With harmonic transition-state theory on r2SCAN+rVV10//rev-vdW-DF2, we obtain for the elementary step CH₃NH* + * → CH₃* + NH* on Mo(111) (remark: the same calculation in rev-vdW-DF2 missed its lab check on barriers) a log10 kf(200 °C) in s⁻¹ of -3.3, a log10 kf(300 °C) in s⁻¹ of -0.4, a log10 kf(400 °C) in s⁻¹ of 1.6 and a lg(k_rev/s⁻¹) at 300 °C, site-normalised, unit coverages of -7.3. Calculations on the reaction Ni(CH3N(CH2)CH2CH(CH3)O)* → Ni* + CH3N(CH2)CH2CH(CH3)O* on Ni-terminated δ-Ni2Si(100) (axes b < a < c) with harmonic transition-state theory on r2SCAN+rVV10//rev-vdW-DF2 (remark: the same calculation in rev-vdW-DF2 missed its lab check on barriers; the barrier may be too low, as DFT didn't follow the whole path; DFT didn't follow the whole path) yield a log10 kf(200 °C) in s⁻¹ of 2.9, a log10 kf(300 °C) in s⁻¹ of 4.7, a log10 kf(400 °C) in s⁻¹ of 5.9 and a lg(k_rev/s⁻¹) at 300 °C, site-normalised, unit coverages of 3.1. With harmonic transition-state theory on rev-vdW-DF2, we obtain for *CH₃N → *CH₂N + *H on Al₃Ta(110) (Al-terminated) (remark: this method missed its lab check on barriers) a log10 kf(200 °C) in s⁻¹ of 1.5, a log10 kf(300 °C) in s⁻¹ of 3.5, a log10 kf(400 °C) in s⁻¹ of 5.0 and a lg(k_rev/s⁻¹) at 300 °C, site-normalised, unit coverages of 11.5. With harmonic transition-state theory on RPBE//rev-vdW-DF2, we obtain for the reaction iPr-amd* → CH3CH(CH3)NCCH3* + CH3CH(CH3)N* on Si-terminated CoSi2(111) (iPr-amd: N,N'-diisopropylacetamidinate) a log10 kf(200 °C) in s⁻¹ of 3.8, a log10 kf(300 °C) in s⁻¹ of 5.5, a log10 kf(400 °C) in s⁻¹ of 6.7 and a lg(k_rev/s⁻¹) at 300 °C, site-normalised, unit coverages of 0.2. Calculations on the reaction CH3NHCH* → CH3NHC* + H* on Cu(111) with harmonic transition-state theory on optB88-vdW//rev-vdW-DF2 (remark: the same calculation in rev-vdW-DF2 missed its lab check on barriers) yield a log10 kf(200 °C) in s⁻¹ of 5.3, a log10 kf(300 °C) in s⁻¹ of 6.6, a log10 kf(400 °C) in s⁻¹ of 7.5 and a lg(k_rev/s⁻¹) at 300 °C, site-normalised, unit coverages of 7.2. Calculations on the surface reaction between RhF₅* and AlH₃F* giving RhHF₅* and AlH₂F* on rhodium (111) with harmonic transition-state theory on RPBE//rev-vdW-DF2 (remark: a much lower path may exist; only an estimate, as no saddle converged; further bonds break past the saddle) yield a log10 k_fwd (s⁻¹ per site, unit coverages) at 200 °C of -9.8, a log10 k_fwd (s⁻¹ per site, unit coverages) at 300 °C of -5.8 and a log10 k_fwd (s⁻¹ per site, unit coverages) at 400 °C of -3.0. With harmonic transition-state theory on RPBE//rev-vdW-DF2, we obtain for RuO₃* → RuO₂* + O* on Ru(0001) precovered with 5.9 I/nm² (simulation cell of 1.02 nm² in the surface plane) (remark: the saddle has no imaginary mode on a rigid slab) a log10 kf(200 °C) in s⁻¹ of 10.5, a log10 kf(300 °C) in s⁻¹ of 10.8, a log10 kf(400 °C) in s⁻¹ of 11.1 and a lg(k_rev/s⁻¹) at 300 °C, site-normalised, unit coverages of 3.4. With harmonic transition-state theory on RPBE//rev-vdW-DF2, we obtain for acac* → CH₃C(O)CC(CH₃)O* + H* on the Ir(111) surface (acac: acetylacetonate) a log10 kf(200 °C) in s⁻¹ of 11.2, a log10 kf(300 °C) in s⁻¹ of 11.7, a log10 kf(400 °C) in s⁻¹ of 12.0 and a lg(k_rev/s⁻¹) at 300 °C, site-normalised, unit coverages of 5.9. With harmonic transition-state theory on optB88-vdW//rev-vdW-DF2, we obtain for CH₃OH_ads → CH₃O_ads + H_ads on silicon-terminated tetragonal MoSi₂(112) (remark: the same calculation in rev-vdW-DF2 missed its lab check on barriers) a log10 kf(200 °C) in s⁻¹ of 10.0, a log10 kf(300 °C) in s⁻¹ of 10.5, a log10 kf(400 °C) in s⁻¹ of 10.8, a lg(k_rev/s⁻¹) at 300 °C, site-normalised, unit coverages of -2.7 and a log10 of the fraction of gas-phase collisions with the surface that lead to reaction at 300 °C of -0.3. With harmonic transition-state theory on rev-vdW-DF2, we obtain for the reaction SiHBr* → SiBr* + H* on Si-terminated C54-TiSi2(111) (remark: this method missed its lab check on barriers) a log10 kf(200 °C) in s⁻¹ of 8.3, a log10 kf(300 °C) in s⁻¹ of 9.1, a log10 kf(400 °C) in s⁻¹ of 9.7 and a lg(k_rev/s⁻¹) at 300 °C, site-normalised, unit coverages of 9.4. Calculations on the H-transfer step from adsorbed CHOH to the Co(0001) surface, CHOH* → HCO* + H* with harmonic transition-state theory on RPBE//rev-vdW-DF2 yield a log10 kf(200 °C) in s⁻¹ of 7.0, a log10 kf(300 °C) in s⁻¹ of 8.1, a log10 kf(400 °C) in s⁻¹ of 8.9 and a lg(k_rev/s⁻¹) at 300 °C, site-normalised, unit coverages of 4.5. With harmonic transition-state theory on r2SCAN+rVV10//rev-vdW-DF2, we obtain for the reaction SiC* → C* + Si* on Si-terminated PtSi(011) (axes b < a < c) (remark: the same calculation in rev-vdW-DF2 missed its lab check on barriers) a log10 kf(200 °C) in s⁻¹ of 0.2, a log10 kf(300 °C) in s⁻¹ of 2.5, a log10 kf(400 °C) in s⁻¹ of 4.1 and a lg(k_rev/s⁻¹) at 300 °C, site-normalised, unit coverages of 7.4. With harmonic transition-state theory on r2SCAN+rVV10//rev-vdW-DF2, we obtain for dissociation of adsorbed H₂ into 2 adsorbed H atoms on Hf/N-terminated HfN(100) (remark: the same calculation in rev-vdW-DF2 missed its lab check on barriers; the program warned about an electronic state) a log10 kf(200 °C) in s⁻¹ of 7.9, a log10 kf(300 °C) in s⁻¹ of 8.6, a log10 kf(400 °C) in s⁻¹ of 9.0, a lg(k_rev/s⁻¹) at 300 °C, site-normalised, unit coverages of 1.1 and a log10 of the fraction of gas-phase collisions with the surface that lead to reaction at 300 °C of -3.4. Calculations on the reaction SiCl3I* → SiCl3* + I* on Ni/Si-terminated NiSi(111) with harmonic transition-state theory on rev-vdW-DF2 (remark: this method missed its lab check on barriers) yield a log10 kf(200 °C) in s⁻¹ of 8.0, a log10 kf(300 °C) in s⁻¹ of 8.8, a log10 kf(400 °C) in s⁻¹ of 9.4, a lg(k_rev/s⁻¹) at 300 °C, site-normalised, unit coverages of -5.5 and a log10 of the fraction of gas-phase collisions with the surface that lead to reaction at 300 °C of -3.3. With harmonic transition-state theory on r2SCAN+rVV10//rev-vdW-DF2, we obtain for the elementary step CH₃CNCH₃* + * → CH₃CNCH₂* + H* on θ-CuAl₂(001) with Al termination (remark: the same calculation in rev-vdW-DF2 missed its lab check on barriers) a log10 kf(200 °C) in s⁻¹ of 3.8, a log10 kf(300 °C) in s⁻¹ of 5.2, a log10 kf(400 °C) in s⁻¹ of 6.3 and a lg(k_rev/s⁻¹) at 300 °C, site-normalised, unit coverages of 7.3. Calculations on the surface dissociation step Ti(NH₂)Br₂* + * → Ti(NH)Br₂* + H* on N/Ti-terminated TiN(100) with harmonic transition-state theory on optB88-vdW//rev-vdW-DF2 (remark: the same calculation in rev-vdW-DF2 missed its lab check on barriers) yield a log10 kf(200 °C) in s⁻¹ of 3.2, a log10 kf(300 °C) in s⁻¹ of 4.9, a log10 kf(400 °C) in s⁻¹ of 6.0 and a lg(k_rev/s⁻¹) at 300 °C, site-normalised, unit coverages of 6.1. With harmonic transition-state theory on rev-vdW-DF2, we obtain for the reaction SiH2OH* → SiHOH* + H* on Si-terminated Mo5Si3(110) (remark: this method missed its lab check on barriers) a log10 kf(200 °C) in s⁻¹ of 7.0, a log10 kf(300 °C) in s⁻¹ of 8.0, a log10 kf(400 °C) in s⁻¹ of 8.8 and a lg(k_rev/s⁻¹) at 300 °C, site-normalised, unit coverages of 7.3. Calculations on the H-transfer step from adsorbed CH₃CH(CH₂)NC to the Ni(111) surface, CH₃CH(CH₂)NC* → CH₃C(CH₂)NC* + H* with harmonic transition-state theory on rev-vdW-DF2 (remark: this method missed its lab check on barriers) yield a log10 kf(200 °C) in s⁻¹ of 8.3, a log10 kf(300 °C) in s⁻¹ of 9.0, a log10 kf(400 °C) in s⁻¹ of 9.5 and a lg(k_rev/s⁻¹) at 300 °C, site-normalised, unit coverages of 5.7. With harmonic transition-state theory on rev-vdW-DF2, we obtain for the reaction SiHN(CH3)2* → N(CH3)2* + SiH* on Ru/Si-terminated CsCl-type RuSi(110) (remark: this method missed its lab check on barriers) a log10 kf(200 °C) in s⁻¹ of 2.0, a log10 kf(300 °C) in s⁻¹ of 4.0, a log10 kf(400 °C) in s⁻¹ of 5.4 and a lg(k_rev/s⁻¹) at 300 °C, site-normalised, unit coverages of 11.5. With harmonic transition-state theory on RPBE//rev-vdW-DF2, we obtain for the reaction AlClF* → AlCl* + F* on Al-terminated RuAl(100) a log10 kf(200 °C) in s⁻¹ of 7.2, a log10 kf(300 °C) in s⁻¹ of 8.3, a log10 kf(400 °C) in s⁻¹ of 9.0 and a lg(k_rev/s⁻¹) at 300 °C, site-normalised, unit coverages of 9.6. Calculations on the surface dissociation step N(CH₃)₂* + * → CH₃NCH₂* + H* on Al/Sc-terminated Al₃Sc(111) with harmonic transition-state theory on RPBE//rev-vdW-DF2 yield a log10 kf(200 °C) in s⁻¹ of 4.6, a log10 kf(300 °C) in s⁻¹ of 6.0, a log10 kf(400 °C) in s⁻¹ of 7.1 and a lg(k_rev/s⁻¹) at 300 °C, site-normalised, unit coverages of 3.1. Calculations on the reaction MoO₂Br₂* + Si* → MoO₂Br* + SiBr* on Si-terminated Mo₃Si(110) with harmonic transition-state theory on RPBE//rev-vdW-DF2 (remark: the saddle has no imaginary mode on a rigid slab; the barrier may be too low, as DFT didn't follow the whole path) yield a log10 k_fwd (s⁻¹ per site, unit coverages) at 200 °C of 4.4, a log10 k_fwd (s⁻¹ per site, unit coverages) at 300 °C of 5.8, a log10 k_fwd (s⁻¹ per site, unit coverages) at 400 °C of 6.8 and a lg(k_rev/s⁻¹) at 300 °C, site-normalised, unit coverages of 3.0. Calculations on the cleavage of one Al–Br bond in adsorbed Al(N(CH₃)₂)Br₂ to give adsorbed Al(N(CH₃)₂)Br and Br on Al-terminated Al₃Ti(110) with harmonic transition-state theory on rev-vdW-DF2 (remark: this method missed its lab check on barriers) yield a log10 kf(200 °C) in s⁻¹ of 10.9, a log10 kf(300 °C) in s⁻¹ of 11.2, a log10 kf(400 °C) in s⁻¹ of 11.4, a lg(k_rev/s⁻¹) at 300 °C, site-normalised, unit coverages of 11.9 and a log10 of the fraction of gas-phase collisions with the surface that lead to reaction at 300 °C of 0.0. With harmonic transition-state theory on r2SCAN+rVV10//rev-vdW-DF2, we obtain for the decomposition of adsorbed SiH₃N(C(CH₃)(NCH₃))(CH₃) to adsorbed N,N'-dimethylacetamidinate and adsorbed SiH₃ over the Co/Si-terminated (100) surface of CoSi (Me-amd: N,N'-dimethylacetamidinate) (remark: the same calculation in rev-vdW-DF2 missed its lab check on barriers; it probably has a faster way to split; only an estimate, as no saddle converged; the slab's lower magnetic state isn't used) a log10 kf(200 °C) in s⁻¹ of 11.3, a log10 kf(300 °C) in s⁻¹ of 11.5, a log10 kf(400 °C) in s⁻¹ of 11.7, a lg(k_rev/s⁻¹) at 300 °C, site-normalised, unit coverages of 6.6 and a log10 of the fraction of gas-phase collisions with the surface that lead to reaction at 300 °C of 0.0.